{"formula": "interstitial oxygen near the interface between amorphous ZrO2 and the underlying amorphous Al2O3", "case": "0.2 Å into the amorphous Al2O3 from interface 2, bonded to 1 Al + 1 O + 2 Zr at charge 0, bonded to 2 Al + 1 Zr at charge -2", "xc": "HSE06", "remark": "one site in one model; a metastable level; the defect moves or rebonds away from this site; not converged with the cell's size; its depth differs with its charge; this method missed its lab check", "transition level above valence band of amorphous ZrO2 (-1/-2) [eV]": 1.60, "transition level below conduction band of amorphous ZrO2 (-1/-2) [eV]": 3.47, "transition level above valence band of amorphous Al2O3 (-1/-2) [eV]": 1.21, "transition level below conduction band of amorphous Al2O3 (-1/-2) [eV]": 4.23}
{"formula": "V_O with added H near the a-ZrO2/a-SiO2 interface", "case": "0.3 Å into the amorphous ZrO2 from interface 1", "xc": "HISS", "remark": "one site in one model; a metastable level in HSE06; the passivant doesn't stay bonded at the defect; includes a wider rearrangement of the stack; the same calculation in HSE06 missed its lab check", "transition level above valence band of amorphous ZrO2 (+2/+1) [eV]": 1.27}